Relaxed structures from a DFT study of interstitial B at the coincidence interface of RuAl(110) with O-terminated α-quartz SiO2(0001)

They can include metastable forms and reference structures, such as a clean host or a free molecule. Learned potentials proposed many of the starting structures, and made any amorphous part.

A periodic cell (Al66O72Ru66Si30), relaxed in r2SCAN with the first 38 atoms held:
234
Lattice="0 8.4365 0 -14.9137 0 0 -0.4803 -0.4658 24.4985" pbc="T T T"
Si -7.204 1.386 21.048
Si -12.244 1.448 21.085
Si -4.684 5.603 21.059
Si -9.737 5.685 21.062
Si -2.287 1.564 21.209
Si -14.626 5.866 21.15
O -5.94 1.934 21.897
O -3.353 5.96 21.913
O -13.342 0.714 22.037
O -10.944 1.733 22.004
O -10.786 4.905 22.041
O -5.75 5.009 22.131
O -13.321 6.007 22.081
O -8.534 6.11 22.073
O -8.107 0.61 22.187
O -1.005 1.626 22.215
O -3.445 1.168 22.319
O -0.766 5.387 22.341
Al -2.356 5.418 23.339
Al -5.171 1.172 23.378
Al -14.395 1.254 23.397
Ru -10.044 3.383 23.498
Ru -6.549 3.363 23.513
Al -11.093 0.989 23.643
Al -8.234 5.227 23.639
Al -11.251 5.661 23.627
Ru -9.485 7.542 23.556
Ru -12.856 7.611 23.581
Ru -3.693 7.573 23.608
Al -8.305 1.555 23.715
Ru -0.801 3.388 23.709
Al -14.129 5.356 23.68
Ru -6.838 7.683 23.672
Al -2.236 1.227 23.808
Ru -3.743 3.349 23.796
Al -5.337 5.646 23.759
Ru -0.823 7.485 23.801
Ru -12.723 3.238 23.884
Ru -6.236 1.713 1.104
Ru -12.24 1.814 1.055
Ru -3.235 5.905 1.108
Ru -9.24 5.954 1.14
Ru -0.334 6.007 1.145
Ru -9.255 1.723 1.183
Ru -0.238 1.697 1.196
Ru -3.331 1.757 1.187
Al -7.761 3.839 1.163
Al -4.836 3.862 1.246
Ru -12.21 5.924 1.18
Ru -6.295 5.96 1.18
Al -10.732 8.047 1.158
Al -4.751 8.051 1.201
Al -1.734 3.815 1.295
Al -13.808 3.891 1.323
Al -10.629 3.87 1.316
Al -13.641 8.058 1.262
Al -7.772 8.062 1.258
Al -1.855 8.101 1.276
Al -13.679 1.72 3.326
Al -10.74 1.733 3.311
Al -7.722 1.708 3.29
Al -4.794 1.732 3.315
Al -1.778 1.718 3.305
Ru -12.215 3.835 3.343
Ru -9.202 3.816 3.347
Ru -6.279 3.845 3.294
Ru -3.278 3.825 3.314
Al -13.709 5.948 3.321
Al -10.704 5.932 3.323
Al -4.736 5.936 3.266
Al -1.779 5.946 3.301
Al -7.782 5.959 3.303
Ru -12.188 8.045 3.311
Ru -6.246 8.044 3.32
Ru -9.251 8.06 3.311
Ru -3.291 8.056 3.312
Ru -0.279 8.053 3.304
Ru -0.287 3.828 3.372
Ru -6.25 1.721 5.434
Ru -3.269 1.727 5.418
Ru -0.272 1.717 5.437
Al -10.741 3.823 5.428
Al -7.689 3.83 5.441
Al -4.774 3.831 5.396
Al -1.795 3.819 5.433
Ru -6.244 5.946 5.379
Ru -3.245 5.938 5.393
Ru -0.293 5.935 5.429
Al -13.717 8.035 5.389
Al -10.674 8.043 5.423
Al -7.77 8.051 5.421
Al -4.738 8.055 5.419
Al -1.77 8.057 5.396
Ru -12.209 1.691 5.458
Ru -9.222 1.74 5.457
Al -13.66 3.83 5.461
Ru -12.194 5.947 5.471
Ru -9.218 5.91 5.471
Al -4.727 5.957 7.404
Al -13.688 1.746 7.545
Al -10.738 1.695 7.53
Al -7.707 1.692 7.53
Al -1.793 1.72 7.52
Ru -3.309 3.825 7.522
Ru -0.287 3.826 7.511
Al -13.731 5.887 7.514
Al -7.675 5.966 7.503
Ru -0.218 8.036 7.544
Ru -6.239 8.059 7.496
Ru -3.208 8.054 7.513
Al -4.722 1.72 7.551
Ru -9.171 3.817 7.602
Ru -6.254 3.825 7.61
Al -10.687 5.922 7.562
Al -1.783 5.939 7.575
Ru -12.244 8.018 7.554
Ru -12.103 3.806 7.692
Ru -9.289 8.036 7.664
Al -1.834 3.892 9.457
Al -4.755 8.153 9.467
Ru -9.243 1.651 9.608
Ru -0.302 1.709 9.648
Al -13.873 3.803 9.594
Ru -12.272 5.835 9.644
Ru -6.05 5.892 9.582
Al -1.667 7.984 9.557
Al -7.513 8.051 9.638
Ru -6.21 1.761 9.732
Al -4.661 3.742 9.706
Ru -7.8 3.877 9.705
Ru -9.083 6.021 9.677
Ru -13.576 8.025 9.692
Ru -12.232 1.76 9.823
Ru -0.254 5.903 9.807
Ru -3.422 6.032 9.766
Ru -10.995 8.043 9.777
Ru -10.355 3.863 9.851
Ru -3.123 1.61 9.986
Al -7.786 1.87 11.55
Ru -12.189 3.562 11.459
Ru -9.254 7.905 11.452
Al -10.8 5.927 11.627
Al -1.865 5.598 11.665
Al -7.382 5.893 11.723
Al -3.405 7.807 11.697
Al -14.055 1.154 11.77
Al -4.806 1.717 11.797
Al -1.523 2.559 11.75
Al -13.557 6.086 11.847
Al -10.46 1.84 11.983
O -2.245 4.076 12.693
O -14.581 -0.241 12.818
O -4.691 0.085 12.788
O -7.414 4.55 12.835
O -2.1 7.054 12.822
O -8.891 2.471 12.896
O -13.467 4.574 12.905
O -11.992 6.659 12.903
O -6.958 7.149 12.877
O -14.965 2.4 12.953
O -10.463 0.416 13.08
O -4.601 2.833 13.103
Si -0.944 7.827 13.735
Si -5.94 7.993 13.75
Si -8.359 3.734 13.804
Si -3.493 3.735 13.771
Si -14.085 3.448 13.882
Si -11.296 7.751 13.912
O -6.761 0.839 14.303
O -4.153 5.092 14.325
O -1.785 0.62 14.369
O -9.633 4.567 14.382
O -12.962 2.649 14.744
O -12.431 0.084 14.765
O -15.021 4.252 14.919
O -0.418 6.85 14.892
O -10.284 7.022 14.947
O -2.772 2.977 15.007
O -5.262 7.292 15.044
O -7.559 3.165 15.096
Si -2.202 1.6 15.597
Si -7.124 1.707 15.624
Si -9.754 5.645 15.595
Si -4.634 5.924 15.624
Si -12.4 1.43 15.658
Si -14.812 5.609 15.767
O -10.898 1.722 16.179
O -13.274 5.814 16.209
O -8.312 5.852 16.289
O -3.312 0.924 16.549
O -8.346 1.064 16.475
O -5.81 1.823 16.544
O -0.879 1.91 16.452
O -5.75 5.198 16.544
O -3.307 6.176 16.515
O -10.802 5.12 16.71
O -13.341 1.163 16.939
O -0.787 5.492 17.089
Si -9.748 1.305 17.254
Si -7.156 5.397 17.331
Si -4.64 1.174 17.435
Si -12.226 5.444 17.393
Si -14.796 1.368 17.588
Si -2.297 5.589 17.622
O -5.074 -0.251 18.038
O -10.136 -0.073 18.019
O -7.527 4.013 18.082
O -2.713 4.1 18.073
O -0.446 -0.035 18.156
O -12.738 4.124 18.177
O -9.625 2.494 18.345
O -12.106 6.676 18.434
O -7.031 6.543 18.468
O -4.351 2.167 18.678
O -14.706 2.45 18.78
O -2.253 6.586 18.894
Si -8.61 3.458 19.158
Si -6.061 7.611 19.182
Si -11.116 7.742 19.153
Si -3.557 3.428 19.267
Si -13.669 3.545 19.366
Si -1.268 7.76 19.388
O -6.906 0.381 19.822
O -11.978 0.504 19.799
O -9.37 4.709 19.824
O -4.548 4.533 19.86
O -14.53 4.746 20.008
O -2.191 0.437 20.084
O -7.931 2.649 20.366
O -10.309 7.024 20.35
O -5.207 6.964 20.375
O -12.793 2.866 20.527
O -2.58 2.964 20.481
O -15.127 7.234 20.486

A periodic cell (Al66O72Ru66Si30), relaxed in r2SCAN with the first 38 atoms held:
234
Lattice="0 8.4365 0 -14.9137 0 0 -0.4803 -0.4658 24.4985" pbc="T T T"
Si -7.204 1.386 21.048
Si -12.244 1.448 21.085
Si -4.684 5.603 21.059
Si -9.737 5.685 21.062
Si -2.287 1.564 21.209
Si -14.626 5.866 21.15
O -5.94 1.934 21.897
O -3.353 5.96 21.913
O -13.342 0.714 22.037
O -10.944 1.733 22.004
O -10.786 4.905 22.041
O -5.75 5.009 22.131
O -13.321 6.007 22.081
O -8.534 6.11 22.073
O -8.107 0.61 22.187
O -1.005 1.626 22.215
O -3.445 1.168 22.319
O -0.766 5.387 22.341
Al -2.356 5.418 23.339
Al -5.171 1.172 23.378
Al -14.395 1.254 23.397
Ru -10.044 3.383 23.498
Ru -6.549 3.363 23.513
Al -11.093 0.989 23.643
Al -8.234 5.227 23.639
Al -11.251 5.661 23.627
Ru -9.485 7.542 23.556
Ru -12.856 7.611 23.581
Ru -3.693 7.573 23.608
Al -8.305 1.555 23.715
Ru -0.801 3.388 23.709
Al -14.129 5.356 23.68
Ru -6.838 7.683 23.672
Al -2.236 1.227 23.808
Ru -3.743 3.349 23.796
Al -5.337 5.646 23.759
Ru -0.823 7.485 23.801
Ru -12.723 3.238 23.884
Ru -6.24 1.718 1.103
Ru -12.241 1.819 1.056
Ru -3.237 5.911 1.111
Ru -9.241 5.96 1.142
Ru -0.338 6.012 1.147
Ru -9.26 1.728 1.185
Ru -0.238 1.703 1.196
Ru -3.333 1.763 1.185
Al -7.765 3.843 1.165
Al -4.841 3.869 1.246
Ru -12.212 5.929 1.181
Ru -6.3 5.967 1.181
Al -10.736 8.051 1.161
Al -4.755 8.056 1.199
Al -1.735 3.821 1.294
Al -13.81 3.897 1.323
Al -10.631 3.877 1.316
Al -13.641 8.062 1.261
Al -7.777 8.068 1.258
Al -1.857 8.107 1.275
Al -13.679 1.73 3.323
Al -10.745 1.742 3.316
Al -7.73 1.721 3.291
Al -4.807 1.744 3.304
Al -1.778 1.729 3.296
Ru -12.218 3.845 3.345
Ru -3.283 3.836 3.31
Ru -6.285 3.857 3.293
Al -10.711 5.943 3.326
Al -4.746 5.948 3.272
Al -13.709 5.958 3.32
Al -7.783 5.967 3.315
Al -1.792 5.957 3.311
Ru -12.194 8.055 3.317
Ru -9.256 8.068 3.315
Ru -6.255 8.053 3.318
Ru -3.297 8.068 3.307
Ru -0.279 8.06 3.3
Ru -9.211 3.828 3.35
Ru -0.291 3.842 3.373
Ru -6.256 1.736 5.426
Ru -3.279 1.74 5.391
Ru -0.272 1.736 5.427
Al -10.755 3.837 5.434
Al -7.7 3.847 5.435
Al -1.805 3.844 5.429
Al -4.78 3.852 5.388
Ru -0.29 5.95 5.426
Ru -6.248 5.964 5.4
Ru -3.269 5.961 5.406
Al -13.733 8.052 5.404
Al -10.683 8.06 5.43
Al -7.78 8.066 5.423
Al -4.753 8.069 5.418
Al -1.762 8.071 5.374
Ru -12.22 1.703 5.468
Ru -9.233 1.754 5.464
Al -13.66 3.846 5.46
Ru -9.233 5.925 5.481
Ru -12.202 5.964 5.48
Al -10.754 1.717 7.542
Al -7.722 1.712 7.536
Al -4.723 1.75 7.529
Al -1.796 1.758 7.472
Ru -0.279 3.84 7.505
Ru -3.323 3.864 7.5
Al -13.742 5.916 7.52
Al -7.698 5.99 7.512
Al -4.748 5.978 7.487
Al -1.76 5.959 7.544
Ru -6.252 8.085 7.497
Ru -3.187 8.072 7.473
Al -13.702 1.761 7.565
Ru -9.192 3.836 7.595
Ru -6.266 3.848 7.591
Al -10.711 5.94 7.585
Ru -12.256 8.042 7.556
Ru -0.252 8.071 7.574
Ru -12.126 3.825 7.711
Ru -9.306 8.055 7.679
Al -1.817 3.933 9.444
Al -4.682 8.182 9.393
Ru -9.263 1.668 9.621
Al -13.907 3.823 9.621
Ru -0.363 1.72 9.665
Ru -6.2 1.796 9.708
Al -4.712 3.843 9.679
Ru -7.827 3.888 9.692
Ru -12.307 5.857 9.677
Ru -9.106 6.047 9.691
Ru -6.181 5.953 9.664
Ru -3.291 6.013 9.7
Ru -13.604 8.042 9.683
Al -1.757 8.023 9.667
Al -7.514 8.103 9.663
Ru -3.145 1.762 9.779
Ru -10.379 3.892 9.846
Ru -0.262 5.957 9.788
Ru -11.017 8.066 9.79
Ru -12.253 1.786 9.868
Al -7.77 1.931 11.54
Ru -12.2 3.625 11.478
Al -4.716 6.667 11.505
Ru -9.253 7.94 11.47
Al -10.822 5.963 11.637
Al -4.717 1.446 11.718
Al -1.503 2.556 11.723
Al -1.93 5.639 11.719
Al -14.063 1.122 11.777
Al -7.491 5.887 11.778
Al -13.607 6.303 11.934
Al -10.457 1.869 11.984
O -2.293 3.964 12.641
O -4.959 8.157 12.609
O -7.368 4.507 12.849
O -14.498 8.032 12.782
O -8.888 2.489 12.902
O -13.52 4.659 12.856
O -11.968 6.699 12.938
O -14.915 2.391 12.958
O -10.439 0.453 13.099
O -4.47 2.485 13.098
O -1.831 6.656 13.124
O -7.327 7.123 13.066
Si -3.495 3.563 13.738
Si -8.343 3.732 13.828
Si -0.855 7.702 13.813
Si -6.126 7.897 13.782
Si -14.08 3.514 13.863
Si -11.269 7.795 13.942
O -4.288 4.885 14.248
O -1.722 0.562 14.306
O -6.737 0.833 14.352
O -9.599 4.604 14.389
O -12.944 2.735 14.745
O -12.414 0.157 14.752
O -15.02 4.351 14.876
O -2.725 2.92 15.006
O -10.28 7.051 14.99
O -5.336 7.141 14.982
O -7.55 3.159 15.121
O -15.079 7.045 15.117
Si -12.373 1.503 15.647
Si -2.152 1.522 15.551
Si -9.704 5.677 15.612
Si -4.645 5.795 15.554
Si -7.097 1.712 15.664
Si -14.731 5.642 15.814
O -10.856 1.762 16.156
O -13.18 5.702 16.241
O -8.241 5.88 16.266
O -0.834 1.86 16.407
O -3.265 6.066 16.366
O -3.272 0.863 16.516
O -8.314 1.074 16.523
O -5.762 1.83 16.549
O -5.709 5.126 16.576
O -10.698 5.129 16.766
O -13.284 1.222 16.946
O -0.743 5.471 17.108
Si -9.739 1.32 17.259
Si -7.122 5.385 17.334
Si -4.584 1.161 17.42
Si -12.139 5.408 17.438
Si -14.756 1.381 17.573
Si -2.279 5.59 17.559
O -5.05 -0.252 18.033
O -10.141 -0.061 18.01
O -7.539 4.011 18.079
O -2.692 4.127 18.084
O -0.382 -0.012 18.18
O -12.632 4.097 18.244
O -9.637 2.497 18.363
O -6.996 6.534 18.467
O -12.08 6.667 18.451
O -4.283 2.159 18.655
O -14.696 2.494 18.74
O -2.282 6.659 18.778
Si -8.614 3.46 19.162
Si -6.039 7.617 19.179
Si -11.103 7.75 19.157
Si -3.533 3.438 19.266
Si -13.65 3.551 19.372
Si -1.271 7.774 19.358
O -6.893 0.383 19.82
O -11.973 0.51 19.798
O -9.371 4.713 19.825
O -4.545 4.525 19.864
O -14.511 4.759 19.999
O -2.188 0.447 20.072
O -7.93 2.65 20.367
O -10.292 7.036 20.355
O -5.193 6.969 20.377
O -2.57 2.973 20.491
O -15.172 7.212 20.479
O -12.823 2.859 20.561

A slab (Al66BO72Ru66Si30, net moment 2 μB), relaxed in r2SCAN with the first 38 atoms held:
235
Lattice="0 8.4365 0 -14.9137 0 0 0 0 36.77" pbc="T T F"
Si -7.204 1.386 15.148
Si -12.244 1.448 15.185
Si -4.684 5.603 15.159
Si -9.737 5.685 15.162
Si -14.626 5.866 15.25
Si -2.287 1.564 15.309
O -5.94 1.934 15.997
O -3.353 5.96 16.013
O -13.342 0.714 16.137
O -10.944 1.733 16.104
O -10.786 4.905 16.141
O -5.75 5.009 16.231
O -13.321 6.007 16.181
O -8.534 6.11 16.173
O -8.107 0.61 16.287
O -1.005 1.626 16.315
O -3.445 1.168 16.419
O -0.766 5.387 16.441
Al -2.356 5.418 17.439
Al -5.171 1.172 17.478
Al -14.395 1.254 17.497
Ru -10.044 3.383 17.598
Ru -6.549 3.363 17.613
Al -11.093 0.989 17.743
Al -8.234 5.227 17.739
Al -11.251 5.661 17.727
Ru -9.485 7.542 17.656
Ru -12.856 7.611 17.681
Ru -3.693 7.573 17.708
Al -8.305 1.555 17.815
Ru -0.801 3.388 17.809
Al -14.129 5.356 17.78
Ru -6.838 7.683 17.772
Al -2.236 1.227 17.909
Ru -3.743 3.349 17.896
Al -5.337 5.646 17.859
Ru -0.823 7.485 17.901
Ru -12.723 3.238 17.984
O -13.851 2.838 6.516
O -3.94 2.79 6.521
O -1.364 6.989 6.505
O -8.907 2.72 6.586
O -11.407 6.956 6.597
O -6.419 6.984 6.592
O -14.807 1.983 7.497
O -4.861 2.013 7.595
O -12.311 6.102 7.625
O -2.321 6.217 7.552
O -9.785 1.904 7.669
O -7.321 6.194 7.673
Si -13.894 3.189 8.094
Si -8.885 3.176 8.137
Si -3.903 3.239 8.073
Si -6.386 7.439 8.143
Si -1.371 7.437 8.057
Si -11.425 7.354 8.165
O -2.025 0.366 8.55
O -9.603 4.503 8.648
O -4.53 4.609 8.582
O -12.162 0.229 8.694
O -7.047 0.356 8.651
O -14.597 4.505 8.655
O -2.671 2.876 9.045
O -12.681 2.799 9.082
O -7.62 2.885 9.101
O -10.179 7.028 9.141
O -5.139 7.108 9.112
O -0.158 7.074 9.058
Si -2.125 1.498 9.686
Si -14.579 5.692 9.74
Si -4.608 5.717 9.746
Si -12.166 1.428 9.769
Si -7.103 1.506 9.776
Si -9.632 5.644 9.784
O -10.678 1.66 10.346
O -13.098 5.897 10.349
O -0.686 1.807 10.356
O -8.163 5.87 10.413
O -3.164 5.987 10.425
O -5.651 1.749 10.45
O -3.145 0.978 10.832
O -8.156 1.051 10.916
O -5.642 5.191 10.875
O -13.168 1.052 10.992
O -10.643 5.183 10.966
O -0.664 5.326 10.961
Si -4.582 1.187 11.531
Si -9.639 1.251 11.516
Si -7.1 5.387 11.538
Si -14.644 1.339 11.579
Si -12.116 5.461 11.561
Si -2.138 5.507 11.582
O -5.074 8.215 12.142
O -0.335 0.001 12.245
O -7.547 3.987 12.211
O -2.606 4.08 12.176
O -10.072 8.299 12.213
O -12.646 4.135 12.306
O -9.653 2.456 12.591
O -12.094 6.668 12.632
O -4.42 2.253 12.74
O -14.619 2.487 12.719
O -7.03 6.534 12.672
O -2.111 6.602 12.781
Si -8.616 3.459 13.312
Si -3.534 3.455 13.337
Si -6.039 7.633 13.307
Si -11.106 7.738 13.321
Si -13.642 3.555 13.438
Si -1.216 7.783 13.425
O -6.902 0.408 13.913
O -11.974 0.524 13.895
O -4.506 4.581 13.928
O -9.375 4.741 13.912
O -14.522 4.74 14.098
O -2.161 0.431 14.164
O -7.92 2.687 14.529
O -5.181 6.995 14.503
O -10.321 7.053 14.541
O -12.827 2.853 14.633
O -2.597 2.951 14.567
O -0.221 7.22 14.566
Ru -12.732 1.353 19.647
Ru -6.719 1.249 19.702
Ru -3.725 5.446 19.716
Ru -9.724 5.493 19.738
Ru -0.833 5.544 19.742
Ru -0.733 1.233 19.795
Ru -9.74 1.259 19.777
Ru -3.823 1.29 19.787
Al -8.244 3.376 19.759
Al -5.323 3.402 19.843
Ru -12.699 5.442 19.759
Ru -6.782 5.499 19.778
Al -11.221 7.583 19.753
Al -5.24 7.585 19.803
Al -14.321 3.424 19.927
Al -11.104 3.403 19.91
Al -2.234 3.352 19.892
Al -14.138 7.593 19.855
Al -8.258 7.6 19.858
Al -2.348 7.639 19.883
Al -14.186 1.267 21.917
Al -11.238 1.278 21.894
Al -8.212 1.251 21.879
Al -5.293 1.275 21.916
Al -2.283 1.258 21.899
Ru -12.712 3.38 21.918
Ru -9.694 3.365 21.935
Ru -6.771 3.385 21.892
Ru -3.783 3.368 21.92
Al -14.22 5.49 21.892
Al -11.203 5.478 21.899
Al -8.258 5.504 21.905
Al -5.242 5.478 21.873
Al -2.295 5.492 21.919
Ru -12.694 7.592 21.892
Ru -9.745 7.605 21.907
Ru -6.739 7.588 21.927
Ru -3.794 7.598 21.928
Ru -0.781 7.593 21.914
Ru -0.803 3.375 21.966
Ru -12.715 1.239 24.029
Ru -9.722 1.286 24.024
Ru -6.758 1.265 24.032
Ru -3.776 1.266 24.017
Ru -0.79 1.257 24.019
Al -14.18 3.37 24.014
Al -11.239 3.377 24.004
Al -8.191 3.384 24.017
Al -5.292 3.371 24.018
Al -2.305 3.375 24.03
Ru -12.728 5.506 24.013
Ru -9.728 5.472 24.032
Ru -6.732 5.494 24.006
Ru -3.784 5.487 24.025
Ru -0.79 5.489 24.019
Al -14.224 7.593 24.023
Al -11.21 7.594 24.015
Al -8.261 7.595 24.035
Al -2.275 7.591 24.029
Al -5.255 7.602 24.054
Al -8.235 1.235 26.121
Al -14.223 1.277 26.113
Al -11.235 1.286 26.073
Al -5.261 1.266 26.144
Al -2.28 1.253 26.11
Ru -3.814 3.379 26.105
Ru -0.777 3.37 26.091
Al -14.228 5.458 26.106
Al -11.273 5.464 26.051
Al -8.188 5.521 26.069
Al -5.266 5.488 26.146
Al -2.273 5.494 26.125
Ru -12.68 3.364 26.168
Ru -9.646 3.382 26.166
Ru -6.807 3.367 26.209
Ru -12.762 7.586 26.235
Ru -9.838 7.59 26.236
Ru -6.742 7.606 26.156
Ru -3.733 7.591 26.15
Ru -0.735 7.589 26.223
Al -2.283 3.378 27.999
Al -14.274 3.344 28.144
Ru -9.746 5.595 28.086
Ru -9.814 1.178 28.179
Ru -12.691 1.332 28.208
Al -5.261 3.382 28.182
Ru -12.757 5.398 28.221
Al -8.142 7.623 28.21
Al -5.228 7.6 28.176
Ru -0.804 1.247 28.317
Ru -6.778 1.303 28.324
Ru -3.729 1.272 28.317
Ru -10.99 3.497 28.263
Ru -6.777 5.474 28.283
Ru -3.731 5.478 28.336
Ru -0.778 5.485 28.338
Al -2.251 7.582 28.283
Ru -14.096 7.608 28.394
Ru -8.453 3.366 28.528
Ru -11.481 7.56 28.462
B -10.087 2.79 29.918
Al -5.263 5.464 30.145
Al -8.402 1.292 30.226
Al -5.227 1.283 30.153
Al -14.207 1.617 30.214
Al -2.254 1.959 30.235
Al -2.238 4.785 30.239
Al -8.353 5.253 30.188
Ru -9.594 7.448 30.23
Al -14.197 4.973 30.254
Al -11.216 5.508 30.265
Al -11.265 0.937 30.352
Ru -12.385 3.263 30.357

A slab (Al66BO72Ru66Si30, net moment 1.7 μB), relaxed in r2SCAN with the first 38 atoms held:
235
Lattice="0 8.4365 0 -14.9137 0 0 0 0 36.77" pbc="T T F"
Si -7.204 1.386 15.148
Si -12.244 1.448 15.185
Si -4.684 5.603 15.159
Si -9.737 5.685 15.162
Si -14.626 5.866 15.25
Si -2.287 1.564 15.309
O -5.94 1.934 15.997
O -3.353 5.96 16.013
O -13.342 0.714 16.137
O -10.944 1.733 16.104
O -10.786 4.905 16.141
O -5.75 5.009 16.231
O -13.321 6.007 16.181
O -8.534 6.11 16.173
O -8.107 0.61 16.287
O -1.005 1.626 16.315
O -3.445 1.168 16.419
O -0.766 5.387 16.441
Al -2.356 5.418 17.439
Al -5.171 1.172 17.478
Al -14.395 1.254 17.497
Ru -10.044 3.383 17.598
Ru -6.549 3.363 17.613
Al -11.093 0.989 17.743
Al -8.234 5.227 17.739
Al -11.251 5.661 17.727
Ru -9.485 7.542 17.656
Ru -12.856 7.611 17.681
Ru -3.693 7.573 17.708
Al -8.305 1.555 17.815
Ru -0.801 3.388 17.809
Al -14.129 5.356 17.78
Ru -6.838 7.683 17.772
Al -2.236 1.227 17.909
Ru -3.743 3.349 17.896
Al -5.337 5.646 17.859
Ru -0.823 7.485 17.901
Ru -12.723 3.238 17.984
O -13.851 2.837 6.516
O -3.942 2.788 6.521
O -1.365 6.987 6.505
O -8.907 2.719 6.586
O -11.407 6.954 6.597
O -6.418 6.984 6.592
O -14.807 1.982 7.497
O -4.862 2.013 7.596
O -12.311 6.101 7.625
O -2.322 6.216 7.552
O -9.784 1.903 7.669
O -7.321 6.194 7.673
Si -13.894 3.188 8.094
Si -8.885 3.175 8.138
Si -3.904 3.239 8.072
Si -6.386 7.439 8.143
Si -1.371 7.436 8.057
Si -11.425 7.353 8.166
O -2.024 0.366 8.548
O -9.603 4.502 8.648
O -4.53 4.609 8.582
O -12.162 0.228 8.694
O -7.046 0.357 8.651
O -14.596 4.504 8.655
O -2.671 2.876 9.045
O -12.68 2.799 9.082
O -7.62 2.884 9.101
O -10.179 7.027 9.141
O -5.139 7.108 9.113
O -0.158 7.073 9.057
Si -2.125 1.497 9.686
Si -14.579 5.692 9.74
Si -4.608 5.716 9.746
Si -12.166 1.428 9.768
Si -7.102 1.506 9.777
Si -9.632 5.643 9.784
O -10.678 1.658 10.346
O -13.098 5.897 10.349
O -0.686 1.806 10.356
O -8.163 5.869 10.414
O -3.164 5.987 10.425
O -5.651 1.749 10.451
O -3.145 0.977 10.83
O -8.156 1.05 10.916
O -5.642 5.191 10.875
O -13.168 1.053 10.992
O -10.643 5.183 10.966
O -0.664 5.326 10.961
Si -4.581 1.187 11.531
Si -9.639 1.251 11.516
Si -7.1 5.386 11.538
Si -14.645 1.339 11.579
Si -12.116 5.462 11.561
Si -2.138 5.508 11.582
O -5.073 8.214 12.143
O -0.334 0.001 12.245
O -7.546 3.987 12.212
O -2.605 4.081 12.177
O -10.071 8.299 12.214
O -12.646 4.135 12.306
O -9.653 2.457 12.59
O -12.093 6.668 12.632
O -4.418 2.252 12.74
O -14.619 2.487 12.718
O -7.029 6.534 12.672
O -2.111 6.603 12.781
Si -8.616 3.459 13.312
Si -3.534 3.455 13.337
Si -6.039 7.633 13.307
Si -11.106 7.738 13.321
Si -13.642 3.555 13.438
Si -1.216 7.783 13.425
O -6.902 0.408 13.913
O -11.974 0.524 13.894
O -4.505 4.581 13.928
O -9.375 4.741 13.912
O -14.522 4.74 14.098
O -2.161 0.431 14.164
O -7.92 2.687 14.529
O -5.181 6.995 14.503
O -10.321 7.054 14.542
O -12.827 2.853 14.633
O -2.596 2.951 14.567
O -0.221 7.22 14.566
Ru -12.732 1.353 19.647
Ru -6.72 1.248 19.701
Ru -3.727 5.444 19.715
Ru -9.724 5.493 19.738
Ru -0.831 5.545 19.741
Ru -0.733 1.232 19.794
Ru -9.74 1.259 19.777
Ru -3.824 1.292 19.784
Al -8.246 3.376 19.758
Al -5.327 3.402 19.849
Ru -12.699 5.443 19.76
Ru -6.783 5.499 19.777
Al -11.22 7.583 19.754
Al -5.241 7.585 19.804
Al -14.317 3.424 19.925
Al -11.104 3.403 19.912
Al -2.232 3.353 19.892
Al -14.136 7.594 19.857
Al -8.259 7.599 19.861
Al -2.349 7.638 19.882
Al -8.213 1.246 21.875
Al -14.185 1.266 21.913
Al -11.24 1.279 21.89
Al -5.294 1.277 21.912
Al -2.282 1.259 21.894
Ru -12.712 3.381 21.923
Ru -9.695 3.366 21.941
Ru -6.784 3.383 21.895
Ru -3.781 3.369 21.916
Al -14.218 5.492 21.892
Al -11.204 5.477 21.898
Al -8.256 5.508 21.903
Al -5.251 5.475 21.875
Al -2.291 5.492 21.913
Ru -12.691 7.592 21.898
Ru -9.749 7.603 21.914
Ru -6.738 7.588 21.93
Ru -3.795 7.596 21.928
Ru -0.782 7.594 21.914
Ru -0.793 3.375 21.962
Ru -12.719 1.242 24.024
Ru -9.724 1.275 24.013
Ru -6.759 1.262 24.029
Ru -3.772 1.267 24.009
Ru -0.788 1.259 24.014
Al -14.171 3.374 24.032
Al -11.245 3.375 24.018
Al -8.214 3.378 24.042
Al -5.306 3.372 24.001
Al -2.275 3.375 24.01
Ru -12.724 5.506 24.016
Ru -9.727 5.475 24.027
Ru -6.745 5.49 24.017
Ru -3.781 5.485 24.013
Ru -0.786 5.491 24.015
Al -14.221 7.593 24.023
Al -11.21 7.593 24.032
Al -2.276 7.591 24.033
Al -8.256 7.591 24.051
Al -5.261 7.597 24.058
Al -11.226 1.266 26.041
Ru -3.783 3.377 26.038
Al -11.238 5.485 26.04
Al -8.238 1.237 26.1
Al -2.277 1.245 26.116
Al -14.231 1.29 26.098
Al -5.249 1.258 26.124
Ru -0.761 3.376 26.11
Al -14.227 5.46 26.098
Al -8.227 5.514 26.096
Al -5.253 5.494 26.127
Al -2.278 5.506 26.117
Ru -12.64 3.373 26.244
Ru -9.721 3.377 26.184
Ru -6.832 3.374 26.218
Ru -12.776 7.595 26.248
Ru -6.74 7.595 26.188
Ru -3.743 7.594 26.154
Ru -0.731 7.593 26.205
Ru -9.828 7.591 26.256
Al -5.144 3.374 28.035
Al -2.318 3.375 27.981
Ru -9.783 1.194 28.147
Ru -12.69 1.33 28.141
Ru -12.692 5.421 28.143
Ru -9.783 5.558 28.142
Al -14.317 3.375 28.246
Al -8.122 7.594 28.248
Al -5.226 7.595 28.229
Ru -6.731 1.344 28.277
Ru -0.81 1.263 28.28
Ru -6.731 5.407 28.279
Ru -0.81 5.487 28.282
Al -2.241 7.593 28.268
Ru -3.749 1.248 28.355
Ru -11.009 3.377 28.447
Ru -8.463 3.377 28.435
Ru -3.751 5.502 28.357
Ru -14.097 7.594 28.452
Ru -11.498 7.593 28.485
B -6.822 3.372 29.732
Al -14.139 1.224 30.156
Al -8.327 1.4 30.163
Al -5.244 1.807 30.179
Al -2.229 1.971 30.221
Ru -12.739 3.375 30.226
Al -2.229 4.776 30.221
Al -5.244 4.936 30.181
Al -8.33 5.351 30.161
Al -14.139 5.525 30.157
Ru -9.653 7.594 30.219
Al -11.236 1.246 30.266
Al -11.234 5.504 30.266
